Computed values

DD-RSH-CAM run on tetragonal SnO, Co_i (remark: an unsure finite-size correction; a lower state may be missing; less sure for a partly filled d or f shell; a charge may not be stable; the host's gap may be too wide; this method missed its lab check) finished: transition level above valence band (+2/+1) = 0.13 eV
rev-vdW-DF2 run on N2O adsorbed on Ru(0001) precovered with 2.0 CH2CHCHCH2 per nm², 1.02 nm² cell (remark: this method missed its lab check on clean surfaces) finished: adsorption energy (negative if bound) = -1.47 eV
r²SCAN+rVV10 run on GaN(0001), with three Cl for every four top Ga atoms, etch step *GaCl + HCl(g) → *GaCl-Cl + H (on 1 N), where Cl is shared with Ga and Ga (HCl splitting its H-Cl bond), at a site where one Ga atom starts bonded to N at 1.94, N at 1.95, N at 1.97, Cl at 2.17 Å, 1.05 nm² cell (remark: the polar slab has an unscreened field; the saddle covers only a later part of the step) finished: zero-point correction to the activation barrier (from the adsorbed state) = -0.05 eV, zero-point correction to the transition-state energy (relative to the separated reactants) = -0.02 eV
r²SCAN with half a core hole run on amorphous In-Ga-Zn-O (In:Ga:Zn = 1:1:4), O atom (neighbours Ga at 1.96 Å (which has 4 O), Zn at 1.97 Å (4 O), Zn at 2.14 Å (4 O), Zn at 2.14 Å (4 O); 1.78 Å from the defect) at an O vacancy (charge +2; the missing O was bonded to 1 Ga and 3 Zn; nearest metals Ga at 1.8 Å, Zn at 2.0 Å, Zn at 2.3 Å, Zn at 2.5 Å and Ga at 2.9 Å), 1 eV smearing, energy calibration from the experimental ZnO peak position (remark: not checked against measurements; a learned potential made the glass) finished: peak cross-section of the O K-edge absorption (1st of 3 peaks) = 1.26 Mb, peak cross-section of the O K-edge absorption (2nd of 3 peaks) = 0.95 Mb, peak cross-section of the O K-edge absorption (3rd of 3 peaks) = 0.80 Mb
DFT-HSE06 run on O vacancy near the interface of orthorhombic Hf0.5Zr0.5O2(100) on amorphous Al2O3, 0.8 Å into the orthorhombic Hf0.5Zr0.5O2 from interface 1, total charge 0, reaction: the O vacancy + H2 → 2 H on its cations (remark: one path at one site in one model; the bonds that change differ from those named; a carrier stays in the bands, so the reacting atoms have another charge; not checked against measurements) finished: reverse barrier = 0.66 eV
r²SCAN+rVV10//rev-vdW-DF2 run on reaction Rh(EtCp)(chd)* → Rh(chd)* + (EtCp)* on Rh(211) precovered with 11.2 H per nm², 1.78 nm² cell, chd: 1,3-cyclohexadiene (remark: the same calculation in rev-vdW-DF2 missed its lab check on clean surfaces' barriers; the saddle has no imaginary mode on a rigid slab; an earlier saddle may be higher; the slab's lower magnetic state isn't used) finished: activation barrier from the adsorbed reactant = 0.19 eV, energy of the transition state relative to the gas-phase reactant = -3.38 eV
r²SCAN+rVV10 run on (0001)-oriented α-Al2O3 with a hydroxylated surface (15.3 bridging OH sites/nm²), band of the bend of CH bonded to two C and Ru (mixed with the C-C stretch of CH bonded to two C and Ru; the 2nd highest in wavenumber of 5 such; 2 modes per cell) at the reacting site after the step O-H* + RuCp2 → O-Ru(C5H5)* + CpH, computational cell 1.4 nm² in area (remark: such values missed their lab check in r2SCAN+rVV10; the product may have lower forms) finished: harmonic wavenumber (intensity-weighted mean) = 1054 cm-1
DFT-HSE06 run on orthorhombic Sb2Se3 in Pnma, S_Se, 4c site, 3-fold coordinated by antimony, average site–Sb distance 2.76 Å (remark: a charge may not be stable; a further charge may be stable) finished: highest stable charge = 2 e, lowest stable charge = 0.00 e
LAK ΔSCF on r²SCAN geometries run on amorphous indium-zinc oxide (1:2 In:Zn), O atom (neighbours Zn at 1.94 Å (which has 5 O), Zn at 1.97 Å (4 O), Zn at 1.97 Å (5 O), Zn at 2.02 Å (4 O); 2.39 Å from the defect) at interstitial H (charge -1; as H on metal; nearest metals Zn at 1.7 Å, Zn at 1.7 Å, Zn at 2.6 Å, Zn at 2.7 Å and Zn at 2.9 Å) (remark: not checked against measurements; a learned potential made the glass; usually not the lowest form at this charge; includes a lasting rearrangement of the glass; without the cell's charged background, about 0.2 eV higher per unit of positive charge) finished: core-level O 1s binding-energy shift (relative to its element's mean in the defect-free film) = -0.56 eV
r²SCAN-D4//ωB97X-D3(BJ) run on gaseous Zr(NCO)4, name: tetrakis(isocyanato)zirconium (remark: not checked against measurements; this method's vertical and adiabatic electronic energies are in an impossible order, so at least one is poor) finished: vertical ionization energy = 10.11 eV, adiabatic ionization energy = 10.23 eV
ωB97M-V//r²SCAN+rVV10 run on aniline adsorbed on GaAs(100)-(2×2), ending in As-S pairs, molecularly adsorbed at 0.78 per nm² (remark: not checked against measurements) finished: adsorption energy (negative if bound) = -0.75 eV
harmonic transition-state theory on r²SCAN+rVV10//rev-vdW-DF2 run on elementary step CH3* + * → CH2* + H* on Ni2Al3(10-11) with Al termination (remark: the same calculation in rev-vdW-DF2 missed its lab check on barriers) finished: log10 of the forward rate constant in s⁻¹ (200 °C) = -2.9, log10 of the forward rate constant in s⁻¹ (300 °C) = -0.3, log10 of the forward rate constant in s⁻¹ (400 °C) = 1.5, log10 of the backward rate constant in s⁻¹ (300 °C, per site at unit coverages) = -0.3
DFT-r2SCAN run on amorphous In-Ga-Zn-O (In:Ga:Zn = 5:1:6), O atom (bonded to 1 In and 3 Zn at 1.96 to 2.15 Å), non-defective cell, melt-quench realization 6 (remark: such values missed their lab check; a learned potential made the glass) finished: quadrupole coupling C_Q of ¹⁷O = -2.25 MHz, field-gradient asymmetry η = 0.70
optB88-vdW on rev-vdW-DF2 geometries run on clean niobium (110) surface, ordered monolayer of the carboxylic acid C9H18O2 (R-COOH → RCOO* + ½ H2, R = octyl) (remark: this kind of calculation missed its lab check; at one density or more, a carboxylate has bent over, and binds through its carbon too) finished: packing density with the lowest energy per molecule (out of 3.72, 4.34 and 5.21) = 3.72 molecules/nm²
HSE06 ΔSCF run on HfO2 with an interfacial layer of SiO2 on Si0.75Ge0.25(001) strained to match silicon, Si atom (bonded to 1 O at 1.62 Å, 1 F at 1.64 Å and 2 Si at 2.34 to 2.38 Å; bonded to the added F; 0.4 Å into the Si0.75Ge0.25 from the Si0.75Ge0.25/SiO2 interface at the channel's upper face) at an O vacancy with added 2 F (charge 0; 0.2 Å into the Si0.75Ge0.25 from the Si0.75Ge0.25/SiO2 interface at the channel's upper face) in a stack (remark: atoms' shifts narrowly missed their lab check; one small model of the interface; the alloy is an ordered stand-in; the frozen core made Si's shifts 12% too large in test molecules) finished: core-level Si 2p binding-energy shift (relative to the mean line inside the Si0.75Ge0.25 without the defect) = 2.26 eV
PBEsol ΔSCF on r²SCAN+rVV10 geometries run on (111) face of TiN with NH filling all positions of the missing next nitrogen layer, Ru atom (bonded to 4 O) of intact adsorbed RuO4, areal coverage of 1.08 per square nanometer (remark: not checked against measurements; an idealized termination; a bond of the surface opens; less sure for a transition metal in a compound) finished: core-level Ru 3d5/2 binding-energy shift (relative to Ru bonded to 4 O in gaseous RuO4, after adding the adsorbate-free surface's work function) = -9.79 eV
DFT-PBEsol run on tetragonal (P42/nmc) ZrO2 with Zn on 6.25% of the cation sites and W on 6.25% of the cation sites, stress-free, one quasi-random Zr28Zn2W2O64 cell (remark: the same calculation in r2SCAN+rVV10 missed its lab check; the tetragonal cell is distorted, and is tetragonal only on average) finished: mean static permittivity (at fixed strain) = 61.0, lowest principal static permittivity (at fixed strain) = 21.0, middle principal static permittivity (at fixed strain) = 75.8, highest principal static permittivity (at fixed strain) = 86.1
ωB97M-V//r²SCAN+rVV10 run on hexagonal wurtzite ZnO(0001) surface hydroxylated with 5.6 bridge-bonded OH per nm², reaction OH* + NH3 → NH2* + H2O (surface group's replacement), slab model with a 1.08 nm² lateral cell (remark: not checked against measurements; the polar slab has an unscreened field) finished: adsorption energy before reaction (negative if bound) = -1.03 eV
PBE0-D3(BJ)//ωB97X-D3(BJ) run on the gas-phase dissociative electron attachment e⁻ + AsMe2(OSiMe3) → AsMe2 + OSiMe3⁻ (remark: not checked against measurements) finished: thermochemical threshold energy at 0 K = 0.87 eV
binary-encounter-Bethe (BEB) theory on G0W0 levels//ωB97X-D3(BJ) run on gaseous GaClI2, name: chlorodiiodogallium (remark: not checked against measurements) finished: electron-impact ionization rate coefficient (Maxwellian electrons, kT = 2 eV) = 6.4e-16 m³/s, electron-impact ionization rate coefficient (Maxwellian electrons, kT = 3 eV) = 5.1e-15 m³/s, electron-impact ionization rate coefficient (Maxwellian electrons, kT = 5 eV) = 3e-14 m³/s, electron-impact ionization rate coefficient (Maxwellian electrons, kT = 10 eV) = 1.4e-13 m³/s
ωB97M-V/SMD//B3LYP-D4 run on W–N bond scission by H3PO4(aq) in the WO2(OH)-NHWO2OH cluster model of an oxidized W nitride surface, 3 additional explicit waters, etchant concentration 1 mol/L, via initial coordination of the entering group to the metal (remark: this method missed its lab check; the vibrations don't confirm a saddle; includes the metal's uptake of water; the metal may hold too few waters; forms with a further bridge, which can be much lower, were left out) finished: Gibbs energy of the third transition state relative to the separated reactants (W-N breaks, 25 °C) = -34.8 kJ/mol
HSE06//r²SCAN+rVV10 run on H-capped 4H-SiC(0001) with 1.0 H per nm² swapped for Br (one H on every top Si before exchange), removal of one surface atom as SiBr(g), periodic surface cell, 0.98 nm² in area (remark: not checked against measurements; an upper bound; on the hexagonally stacked one of this polytype's two terraces) finished: removal energy (at the easiest site found, with any ligands taken from the surface) = 9.28 eV
rev-vdW-DF2//r²SCAN+rVV10 run on Ge(100)-(2×1), with one H on each dimer atom, etch step (*Ge)2GeCl2 → the surface without it + GeCl2(g) (GeCl2 leaving; once the site has reacted with 1 HCl), 1.28 nm² cell (remark: not checked against measurements) finished: reaction energy (to the adsorbed products, before desorption) = 1.39 eV
DFT-HSE06 run on Ge dangling bond (backed by two Si and one Ge) with added OH near the interface of SiO2 on relaxed Si0.25Ge0.75(001), at a depth of 1.4 Å in the Si0.25Ge0.75 from interface 1 (remark: one site in one model; the site was built around H, so may be tight; a lower structure may be missing; its depth differs with its charge; not checked against measurements) finished: passivation reaction energy (negative if exothermic) exchanging atoms with O2 molecules and H2 molecules (Fermi level at mid-gap of Si0.25Ge0.75) = -3.09 eV, passivation reaction energy (negative if exothermic) from H2O, releasing 1/2 H2 (Fermi level at mid-gap of Si0.25Ge0.75) = -0.48 eV